DFT results

1. nitrogen vacancy with an added hydrogen atom near the interface of Si3N4 deposited on the polar faces of GaN, 1.4 Å into the GaN from its (0001) gallium-face interface with Si3N4 (interface 1): HSE06 (remark: one site in one model; the defect moves or rebonds away from this site; the passivant doesn't stay bonded at the defect; its depth differs with its charge; not checked against measurements) binding energy (positive if bound) relative to interstitial H 4.9 Å into the GaN (Fermi level at the CBM of GaN) 1.74 eV